Simulation summary

Task: estimate the DFT-r2SCAN result for the symmetric (310)[001] tilt GB (Σ = 5) in L1_2-phase Al3Sc decorated with C interstitials (0.95 solutes per nm² of boundary) (remark: not checked against measurements).
Answer: E_seg (best site, relative to the matching site in bulk Al3Sc, negative if bound) -0.86 eV